Computed values

1. ZrNiGe2 (Pmn21): PET-OMat-S (machine-learned potential) cell volume per atom 16.6 Å^3/atom
2. zinc blende hafnium carbide: GGA-PBE a-axis lattice constant 5.040 Å
3. B31 nickel monosilicide, (100) face, d_slab = 5.1 Å: GGA-PBEsol surface energy per unit area 2.40 J m⁻²
4. GeSnSi2O8 (P2/m): GGA-PBEsol bulk modulus 251 GPa
5. Si3CSn2 (Imm2), (010) face, d_slab = 17.7 Å: vdW-DF-cx work function Φ 4.38 eV
6. InGaAlN3 (P21), (100) surface, 9.8 Å film: PBE0@PBE theoretical bandgap energy 3.18 eV
7. In4NPAs2 (P1), Ge substituting for N, 1 in 4: GGA-PBE substitutional energy -0.50 eV
8. MgZn3O4 (P3m1): GGA-PBE cell volume per atom 12.3 Å^3/atom
9. o-zirconium ruthenium phosphide: GGA-PBEsol ΔHf -1.22 eV per atom
10. AlBN2 (P3m1), neutral B-on-Al antisite, 36 atoms/cell: PBE0@PBE theoretical largest energy gap near the Fermi level 6.229 eV, theoretical gap between the highest occupied and lowest unoccupied levels 6.229 eV
11. PtCu3 (Pm-3m), (111) face, d_slab = 8.6 Å: GGA-PBE average nearest-neighbor distance 2.603 Å, film thickness (nucleus to nucleus) 6.422 Å, min. internuclear distance 2.593 Å
12. InGa2Al3Te6, ultrathin sheet: r²SCAN (remark: doubtful) electron affinity (EA) 3.23 eV
13. MgZnO2 (P3m1), (11-20) surface, 9.9 Å film: HSE06@PBE IP 7.25 eV
14. WOs2Al (Fm-3m), Pb-on-Al substitution, on 1 of 8 sublattice sites: PET-MAD-S 1.6 (machine-learned potential) substitutional energy 4.92 eV
15. GeSi2C2Sn (P3m1): GGA-PBEsol bulk modulus 118 GPa
16. LiInO2 (P4/nmm), Mn substituting for Li, under +1.5% of biaxial strain in the (001) plane (on the ordered crystal's own axes), 12.5% Mn: PBE+D3(BJ) (remark: doubtful: the moment doesn't fit the electron count, so bands are partly filled on this k-mesh) total spin magnetic moment of the cell 4.83 Bohr magnetons, largest on-site spin moment 4.092 Bohr magnetons